First-principles data

| Crystal | Space group | Case | Theory | V/N [Å³ per atom] |
|---|---|---|---|---|
| ZrTaNb4N6 | P3m1 | at 10 GPa | PET-OMAD-S (machine-learned potential) | 10 |
| Ge$_3$Hf$_3$N$_8$ | P-6 | - | PBE | 15 |